Simulation summary

amorphous InGaZnO4 (a-InGaZnO4), Ga atom (bonded to 5 O; 3.92 Å from the defect) at an O vacancy holding two H (charge 0; as two H on metals; the missing O was bonded to 1 In and 2 Ga; nearest metals Ga at 2.0 Å, Ga at 2.0 Å, In at 2.4 Å, Zn at 2.9 Å and Zn at 3.0 Å)
functional: HSE06 on r2SCAN geometries
remark: such values missed their lab check; a learned potential made the glass
⁷¹Ga quadrupole coupling constant (C_Q): 20.8 MHz

the gas-phase reaction CH3CHNH → CH3CHN + H
functional: a collision-limit estimate on CCSD(T)//PBE0-D3(BJ) with Lindemann falloff
remark: not checked against measurements
log k upper limit (base 10, k in s⁻¹) at 300 °C and 100 Pa N2: -17.3